Calculated properties

- Cd3ZnO4 in C2/m, (010) surface, 4.9 Å film: PBE+D3 specific surface energy 1.25 J/m^2
- In2GaN3 in Cmc21, (100) surface, 5.2 Å film: DFT (PBE) specific surface energy 1.44 J/m^2
- SiGeO4 in I41md, (110) surface, 4.3 Å film: DFT (PBEsol) electron affinity 5.52 eV
- Hf in Cmcm: DFT (PBE) calculated VBM–CBM gap 0.00 eV; vs experiment: Hf (phase not stated): band gap = 0 eV (a metal, no gap)
- W2V2S5Te3 in Cm: r2SCAN+D3(BJ) electronic DOS in a window of about ±0.4 eV centered on the Fermi energy 0.418 states/eV per atom
- (11-20)-oriented RuNiGe4 surface in R-3m, 8.1 Å slab: DFT (PBE) vacuum work function 4.52 eV
- TaNbRu2 in P4/mmm, (110) surface, 8.6 Å film: DFT-LDA electronic DOS in a window of about ±0.2 eV centered on the Fermi energy 0.964 states/eV per atom
- FeB in I41/amd: r2SCAN meta-GGA net spin moment 0.77 μB per atom; vs experiment: FeB (Pnma): saturation moment per atom = 0.56 μB (extrapolated to 0 K)
- Ga3AlN2As2 in Cmm2, neutral Ga vacancy (site 2 of 2), 32-atom cell: revPBE+D3(BJ) (remark: doubtful) electronic DOS in a window of about ±0.4 eV centered on the Fermi energy 0.177 states/eV per atom
- (11-20)-oriented NaCrSe2 surface in R-3m, 5.6 Å slab: DFT (PBE) (remark: doubtful: it includes the strain energy of another functional's geometry) specific surface energy 0.65 J/m^2
- La3YO6 in Cm, neutral lanthanum vacancy defect (site 2 of 3), calculated in a cell of 30 atoms: DFT-LDA mean outward relaxation of the nearest neighbours around the defect 0.286 angstrom, maximum displacement of a host atom from its unrelaxed position 0.889 angstrom
- W3S4Se2 in Cm, isolated sheet, 2L: r2SCAN+rVV10 (remark: doubtful) electron affinity 4.58 eV
- SnSiGe2S4Se4 in Pm, neutral sulfur vacancy defect (next to 1 Ge and 2 Si), calculated in a cell of 24 atoms: r2SCAN+rVV10 (remark: doubtful) electronic DOS in a window of about ±0.4 eV centered on the Fermi energy 0.090 states/eV per atom
- GeCSi6O16 in P-4: revPBE (remark: doubtful) hole eff. mass (directional harmonic avg.) 7.090 m_0
- cubic La2O3: r2SCAN meta-GGA cell length a 11.38 angstrom; vs experiment: a = 11.38 Å (bixbyite type)
- (100)-oriented LiFeAs surface in P4/nmm, 9.3 Å slab: r2SCAN+rVV10 (remark: doubtful) electronic DOS in a window of about ±0.2 eV centered on the Fermi energy 0.781 states/eV per atom